DFT results

[MACE-MPA-0 (machine-learned potential)] trigonal Al₃In₂BN₆ in P3m1, trigonal (remark: without LO-TO splitting): highest-frequency Γ mode without LO–TO splitting = 1013 cm-1
[DFT (r2SCAN)] orthorhombic ordered Mg₀.₂₅Cd₀.₇₅Se in Amm2, orthorhombic, uniaxially strained by +1.5% along [100]: electron band mass = 0.13 m_e
[PET-MAD-S 1.6 (machine-learned potential)] orthorhombic In₂ScY₃N₆ in Pmmm, orthorhombic: V/N = 14 A^3/atom
[revPBE] tetragonal ordered Ba₀.₅Sr₀.₅HfO₃ in P4/mmm, tetragonal (remark: doubtful): orientationally averaged effective hole mass (harmonic average) = 1.276 m_e